DFT results

gaseous SiBrI2, name: bromodiiodosilyl radical by B2GP-PLYP-D3(BJ)//ωB97X-D3(BJ) → IE_ad 7.29 eV
nickel monosilicide (Pnma), free-standing [010] nanowire (d = 0.8 nm), wire stoichiometry Ni7Si7, 14 atoms in the 1D unit cell by PBEsol on rescaled r2SCAN geometries (remark: this method missed its lab check on elements' work functions; partly reconstructed from the ideal cut) → work function 4.59 eV
otherwise clean GaN(10-10), with one In atom in the nearest like top site that isn't bonded to the site, reaction H* + H* → H2(g) (recombinative desorption) at two bonded surface atoms (Ga-H and N-H), 1.32 nm² supercell by rev-vdW-DF2//r2SCAN+rVV10 (remark: r2SCAN+rVV10 missed its lab check on barriers) → reaction barrier 2.39 eV, reverse activation barrier measured from the adsorbed final state 0.76 eV
interstitial O in amorphous In-Ga-Zn oxide (In:Ga:Zn = 5:1:3), at a site where it rests at charge 0 as a peroxide ion, with O bonded to In at 2.15 Å, In at 2.15 Å, Ga at 2.33 Å, and O bonded to Ga at 1.91 Å, In at 2.51 Å, Fermi level at the conduction band minimum, against ½O2 by DD-PBE0 (remark: a learned potential made the glass; not checked against measurements, and a related check on crystals missed; one site in one model) → charged-state formation energy (q = 0) 0.80 eV, charged-state formation energy (q = -2) -1.25 eV
aluminium (Fm-3m), randomly distributed B interstitials, 2.9 for every 100 atomic sites of the perfect crystal by GGA-PBEsol → ρ_calc 2.75 g/cm3, volume dilatation referred to a perfect lattice of as many sites (uncertain by no less than 0.5 percentage points) 1.8 %
CN* -> C* + N* on Al-terminated RuAl(100) by r2SCAN+rVV10//rev-vdW-DF2 (remark: the same calculation in rev-vdW-DF2 missed its lab check) → activation energy (Ea) relative to the adsorbed reactant state 2.06 eV
HfO2 on Al2O3 (both amorphous), Al atom (bonded to 4 O at 1.73 to 1.85 Å; 2.0 Å from the defect's centre; 1.4 Å into the amorphous Al2O3 from the interface) at an O vacancy (charge +2; 0.5 Å into the amorphous Al2O3 from the interface) in a stack by HSE06 ΔSCF (remark: atoms' shifts narrowly missed their lab check; one small model of the interface; includes a wider rearrangement of the stack; the frozen core made Al's shifts 12% off in test molecules) → Al 2p core-level shift (CLS) referenced to the same atom in the defect-free cell 1.04 eV
gas-phase dipolar dissociation e⁻ + Al(NCO) → Al⁺ + NCO⁻ + e⁻ by PBE0-D3(BJ)//ωB97X-D3(BJ) (remark: not checked against measurements) → thermodynamic threshold energy at 0 K 7.86 eV
elemental silicon, Zn interstitial defect, spin state with total moment 0 μB for defect charge +2 and 1 μB for defect charge +1 by r²SCAN (remark: such values missed their lab check) → free-to-bound emission linewidth at 0 K (electron capture in charge state +2) 0.04 eV
the reaction Ti(N(CH3)2)4(g) + 2 SiH3CH3(g) → TiSi2(s) + 4 CH3NCH2(g) + 4 H2(g) + 2 CH4(g) by RPBE//rev-vdW-DF2 (remark: this method missed its lab check, putting depositions too far uphill) → electronic energy change of the reaction, ΔE 3.33 eV, free energy change of the reaction at 200 °C, 1 bar of each gas -1.56 eV, free energy change of the reaction at 300 °C, 1 bar of each gas -2.45 eV, free energy change of the reaction at 400 °C, 1 bar of each gas -3.34 eV
heavily Hf-doped ZnO (P6₃mc) at a doping level of 5.9×10²⁰ cm⁻³ (1.39% of Zn replaced), regularly spaced neutral dopants, constrained to the pristine r2SCAN cell, no SO coupling by LAK on r2SCAN geometries (remark: not checked against measurements) → rigid-band EF − E_CBM of the pure host at equal electron concentration 1.181 eV, density of states at the Fermi energy for a rigid-band model of the pristine host with equal electron density 2e+21 per eV per cm³
amorphous Ta2O5 surface with an OH density of 4.7 nm⁻², tetrakis(ethylmethylamido)hafnium adsorbed, at a gas pressure of 10 Pa, in a 1.27 nm² simulation cell by transition-state theory on optB88-vdW//r2SCAN+rVV10 (remark: not checked against measurements; crowded by its periodic images; one patch of a glass that a learned potential made; the slab has a lower form) → lg θeq for molecular adsorption at 250 °C, with no reactions considered 0.0